Simulation summary

MnFe$_{2}$Ni(110) slab (space group P4mm, #99), 5.2 Å thick; PBEsol+DMFT; calculated bandgap: 0.00 eV
LaPdIn$_{2}$(001) slab (space group Cmcm, #63), 7.5 Å thick; HSE06; calculated bandgap: 0.00 eV
LiHfZrN$_{3}$ (space group C2/m, #12); PBEsol (remark: doubtful: it relaxed to a cell whose proportions differ from the given one's by over 8%); calculated bandgap: 1.78 eV
Zn2Lu2AlGaSe2Te6 (space group P1); HSE12; calculated bandgap: 1.90 eV
Mg$_{2}$Zn$_{3}$S$_{4}$O (space group C2, #5); r²SCANh; calculated bandgap: 3.38 eV
ZrRu2Si2 (space group I4/mmm), (100) surface, 6.1 Å film; HSE06; calculated bandgap: 0.00 eV
TiV$_{3}$(101) slab (space group P4/nmm, #129), 8.7 Å thick; HSE03; calculated bandgap: 0.00 eV
plumbic oxide(100) slab (space group Pnma, #62), 8.1 Å thick; r²SCAN; calculated bandgap: 0.18 eV [measured: bulk PbO2 (β, P42/mnm): optical gap 1.7 eV]
Mg$_{2}$YNi(010) slab (space group Cmcm, #63), 9.9 Å thick; r²SCAN; calculated bandgap: 0.00 eV
thorium disilicide(11-20) slab (space group P6/mmm, #191), 12.3 Å thick; HISS; calculated bandgap: 0.00 eV [measured: bulk ThSi2 (β, P6/mmm): band gap 0 eV (a metal, no gap)]
Cu$_{2}$SiSe$_{3}$(010) slab (space group Cc, #9), 17.4 Å thick; r²SCAN; calculated bandgap: 0.53 eV
Rh$_{2}$NiInC (space group P4/mmm, #123); HSE06; calculated bandgap: 0.00 eV
barium manganese tetrafluoride(010) slab (space group Cmc2$_{1}$, #36), 22.6 Å thick; HSE06 (remark: not the ground state; doubtful: two programs disagree under PBEsol); calculated bandgap: 4.31 eV
LaAgInGa (space group F-43m), (110) surface, 12.6 Å film; HSE06; calculated bandgap: 0.00 eV
Ca$_{3}$PdCu(010) slab (space group P2$_{1}$/m, #11), 4.2 Å thick; HSE06; calculated bandgap: 0.00 eV
Mn4GaAl5 (space group C2/m); r²SCAN+rVV10; calculated bandgap: 0.00 eV
AgCa₂N (space group Cmcm), (001) surface plane, 4.9 Å film; HSE06; calculated bandgap: 0.00 eV
Ru$_{5}$PdGa$_{6}$ (space group Immm, #71); r²SCAN+rVV10+SOC; calculated bandgap: 0.00 eV
GeSb$_{3}$ (space group R-3m, #166); r²SCAN+SOC; calculated bandgap: 0.00 eV
Zr2Co2Sn, (100) film, about 11 Å thick (on the ordered crystal's own axes), with Mn for the outermost Co; HISS; calculated bandgap: 0.00 eV
HgGaTeI (space group P3m1, #156); HSEsol; calculated bandgap: 1.46 eV
CaAg$_{2}$S$_{2}$ (space group P-3m1, #164); HSE06; calculated bandgap: 1.84 eV
potassium tetrafluoromanganate(III) (space group P2$_{1}$/c, #14), (010)-oriented surface, 3.8 Å thick; HSE06; calculated bandgap: 4.69 eV
NbRuP(001) slab (space group Pnma, #62), 3.6 Å thick; HSE06; calculated bandgap: 0.00 eV
YNiP$_{2}$(100) slab (space group I-4m2, #119), 5.7 Å thick; r²SCAN+rVV10; calculated bandgap: 0.00 eV
Ag3Cu2Al3 (space group R3m), (11-20) surface, 4.2 Å film; HSE12s; calculated bandgap: 0.00 eV
Mg5Rh4In (space group P4/mmm), (110) surface, 8.8 Å film; HISS; calculated bandgap: 0.00 eV
ScW(110) slab (space group P4/nmm, #129), 9.1 Å thick; HISS; calculated bandgap: 0.00 eV
yttrium monoaluminate perovskite(001) slab, 10.3 Å thick; r²SCAN; calculated bandgap: 4.13 eV
NiCu$_{3}$(100) slab (space group I4/mmm, #139), 3.6 Å thick; HSE06; calculated bandgap: 0.00 eV [measured: bulk Cu0.75Ni0.25 (alloy, Fm-3m): band gap 0 eV (metallic, no gap)]
GaAl$_{4}$N$_{2}$As$_{3}$ (space group R3m, #160); r²SCAN+rVV10+SOC; calculated bandgap: 0.00 eV
ordered AgCNTe$_{0.5}$S$_{0.5}$ (space group Pmn2$_{1}$, #31); M06-SX; calculated bandgap: 3.00 eV